Simulation summary

Q: What does PBEsol give for BaSrCdTeO6 (space group Cm) (remark: doubtful)?
A: The hole eff. mass (directional harmonic avg.) is 2.025 m_0.

Task: estimate the PBEsol result for ordered Rb0.5Na0.5ScS2 (space group P-6m2).
Answer: hole eff. mass (directional harmonic avg.) 0.555 m_0, shear modulus (VRH average) 31.13 GPa, VRH-averaged elastic modulus E 78.22 GPa, elastic stiffness coefficient c11 104.2 GPa and elastic stiffness coefficient c12 32.30 GPa

Q: What does PBEsol give for CaGeSeO6 (space group P312) (remark: doubtful)?
A: The hole eff. mass (directional harmonic avg.) is 5.511 m_0.

Task: estimate the r2SCAN result for MgGa2PbN4 (space group I-42m).
Answer: hole eff. mass (directional harmonic avg.) 0.291 m_0, shear modulus (VRH average) 75.83 GPa, VRH-averaged elastic modulus E 194.9 GPa, elastic stiffness coefficient c11 202.2 GPa and elastic stiffness coefficient c12 124.3 GPa